Computed values

DFT-r2SCAN run on C-doped SiGe (F-43m, 7.3×10²⁰ cm⁻³, 3.12% of Si sites substituted), ordered alloy, neutral dopants in a periodic supercell, undoped r2SCAN lattice parameters, without SOC (remark: not checked against measurements) finished: ΔE_VBM (doped minus undoped, host cores aligned) = -0.006 eV, spectral weight retained by the valence band edge = 97 %, carbon character of the valence band edge = 1.5 %, E_C(doped) − E_C(undoped) with the host cores aligned = -0.011 eV, CBM spectral weight = 93 %, fraction of the conduction band edge state on carbon = 3.0 %